| Formula | Case | Method | Remark | ²⁹Si isotropic hyperfine coupling constant [MHz] | ²⁹Si anisotropic HFCC A_aniso (A∥ = A_iso + 2A_aniso) [MHz] |
|---|---|---|---|---|---|
| diamond cubic Si | defect pair of a substitutional Al impurity and interstitial Ni, charge 0, spin 1/2, about Cs symmetry, nucleus: Si with 1 Ni at 2.32 Å and 4 Si at 2.35 to 2.45 Å, 2.32 Å from the atom with the most spin | HSE06 hybrid DFT | the isotropic part lacks core polarization | -11.7 | -9.99 |